Simulation summary

Q: What does DFT (r2SCAN) give for PbBi2O6 in P-31m?
A: The density is 8.28 g cm⁻³, the energy above the convex hull of competing phases is 71 meV/atom and the cohesive energy Ec is 3.67 eV per atom.

Q: What does r2SCAN+rVV10 give for La2O2Se in P-3m1?
A: The density is 6.27 g cm⁻³, the energy above the convex hull of competing phases is -113 meV/atom and the cohesive energy Ec is 6.79 eV per atom.

Task: estimate the DFT (r2SCAN) result for SnMgNdSb in P4/nmm.
Answer: density 6.32 g cm⁻³, energy above the convex hull of competing phases 75 meV/atom and total DOS at the Fermi energy 0.23 per eV per atom

Task: estimate the DFT (r2SCAN) result for Mo3Ge4Si2 in I4/mmm.
Answer: density 8.09 g cm⁻³, energy above the convex hull of competing phases 55 meV/atom, cohesive energy Ec 4.84 eV per atom and total DOS at the Fermi energy 0.08 per eV per atom

Q: What does r2SCAN+rVV10 give for K2AgVSe4 in Fddd?
A: The density is 4.10 g cm⁻³, the energy above the convex hull of competing phases is -21 meV/atom and the cohesive energy Ec is 3.58 eV per atom.

Task: estimate the DFT (r2SCAN) result for OsScGe in P-62m.
Answer: density 10.62 g cm⁻³, energy above the convex hull of competing phases -60 meV/atom, cohesive energy Ec 6.04 eV per atom and total DOS at the Fermi energy 0.23 per eV per atom

Task: estimate the DFT (r2SCAN) result for Ac2LaO3Br3 in C2/m.
Answer: density 7.07 g cm⁻³ and cohesive energy Ec 5.91 eV per atom

Task: estimate the DFT (r2SCAN) result for Na7O2Cl3 in Immm.
Answer: density 2.23 g cm⁻³, energy above the convex hull of competing phases 123 meV/atom and cohesive energy Ec 3.04 eV per atom

Task: estimate the DFT (r2SCAN) result for NbCoBa2O6 in I4/mmm.
Answer: density 6.50 g cm⁻³, energy above the convex hull of competing phases 55 meV/atom and cohesive energy Ec 5.93 eV per atom

Experimentally, CuAlO2 (R-3m) has a density of 5.104 g/cm³ (rhombohedral, X-ray).
Q: What does DFT (r2SCAN) give for 3R-copper aluminum oxide?
A: The density is 5.15 g cm⁻³, the energy above the convex hull of competing phases is -30 meV/atom and the cohesive energy Ec is 5.58 eV per atom.

Task: estimate the r2SCAN+rVV10 result for CdBiLiCl6 in R3.
Answer: density 3.98 g cm⁻³ and cohesive energy Ec 2.97 eV per atom

Q: What does DFT (r2SCAN) give for SnLaKH in Cmcm?
A: The density is 4.16 g cm⁻³, the energy above the convex hull of competing phases is 103 meV/atom, the cohesive energy Ec is 3.11 eV per atom and the total DOS at the Fermi energy is 0.38 per eV per atom.